Simulation summary

* initially clean Cu(110) after adsorption of 2.8 Cl atoms per nm², A = 0.72 nm² per surface cell: r²SCAN+rVV10 (remark: from a provisional projection) mean ICOHP of the intact back bonds to Cu before the modification (surface Cu bonded to 1 Cl of the added atoms) -0.93 eV, mean ICOHP of the intact back bonds to Cu after the modification (surface Cu bonded to 1 Cl of the added atoms) -0.84 eV